## hexagonal Cs$_{2}$Ni$_{3}$S$_{4}$ (cesium nickel sulfide) [P6$_{3}$/mmc], at T = 300 K
r²SCAN+rVV10 results
median speed (heat carriers along the worst direction): 1.5 km/s
median lifetime (heat carriers along the worst direction): 14 ps

## orthorhombic Ba$_{3}$Ga$_{2}$N$_{4}$ (barium gallium nitride) [Pnna], at T = 300 K
DFT-r2SCAN results
median speed (heat carriers along the worst direction): 1.5 km/s
median lifetime (heat carriers along the worst direction): 9.5 ps

## monoclinic AgAsO$_{4}$ [C2/c], at T = 600 K
DFT-r2SCAN results
median speed (heat carriers along the best direction): 2.2 km/s
median lifetime (heat carriers along the best direction): 7.3 ps

## orthorhombic LaYSe$_{3}$ (lanthanum yttrium selenide) [Pnma], at T = 300 K
r²SCAN+rVV10 results
median speed (heat carriers along the best direction): 1.8 km/s
median lifetime (heat carriers along the best direction): 5.9 ps

## trigonal Al$_{2}$Se$_{3}$ (aluminum selenide) [P3m1], at T = 600 K
r²SCAN+rVV10 results
median speed (heat carriers along the worst direction): 1.8 km/s
median lifetime (heat carriers along the worst direction): 39 ps

## orthorhombic Na$_{2}$NiO$_{2}$ (sodium nickel oxide) [Cmc2$_{1}$], at T = 600 K
r²SCAN+U results
median speed (heat carriers along the worst direction): 2.3 km/s
median lifetime (heat carriers along the worst direction): 1.4 ps

## monoclinic CuTaO$_{3}$ (copper tantalum oxide) [C2/m], at T = 600 K
DFT-r2SCAN results
median speed (heat carriers along the best direction): 2.1 km/s
median lifetime (heat carriers along the best direction): 9.4 ps

## orthorhombic PtGe$_{2}$ (platinum germanide) [Pnnm], at T = 300 K
DFT-r2SCAN results
median speed (heat carriers along the worst direction): 1.5 km/s
median lifetime (heat carriers along the worst direction): 12 ps

## orthorhombic Sr$_{2}$BiAlSe$_{5}$ (strontium bismuth aluminum selenide) [Cmc2$_{1}$], at T = 600 K
r²SCAN+rVV10 results
median speed (heat carriers along the worst direction): 1.4 km/s
median lifetime (heat carriers along the worst direction): 7.5 ps

## monoclinic CrPS$_{3}$Se [C2/m], at T = 300 K
r²SCAN+rVV10 results
median speed (heat carriers along the worst direction): 1.4 km/s
median lifetime (heat carriers along the worst direction): 44 ps

## orthorhombic GeO [Pca2$_{1}$], at T = 600 K
r²SCAN+rVV10 results
median speed (heat carriers along the worst direction): 1.4 km/s
median lifetime (heat carriers along the worst direction): 26 ps

## tetragonal Ba$_{2}$CuF$_{2}$O$_{2}$ [I4/mmm], at T = 300 K
DFT-r2SCAN results
median speed (heat carriers along the worst direction): 1.9 km/s
median lifetime (heat carriers along the worst direction): 8.2 ps

## hexagonal BaSn$_{3}$O$_{4}$ (barium tin oxide) [P$\bar{6}$2c], at T = 300 K
DFT-r2SCAN results
median speed (heat carriers along the worst direction): 1.3 km/s
median lifetime (heat carriers along the worst direction): 36 ps

## Ga3AsSe3 [Cm], at 300 K
r²SCAN+rVV10 results
median speed (heat carriers along the best direction): 1.5 km/s
median lifetime (heat carriers along the best direction): 22 ps

## orthorhombic BiAuO$_{3}$ (bismuth gold oxide) [Pnma], at T = 300 K
r²SCAN+rVV10 results
median speed (heat carriers along the worst direction): 1.1 km/s
median lifetime (heat carriers along the worst direction): 18 ps

## AlIrBr6 [C2], at 600 K
r²SCAN+rVV10 results
median speed (heat carriers along the worst direction): 1.1 km/s
median lifetime (heat carriers along the worst direction): 15 ps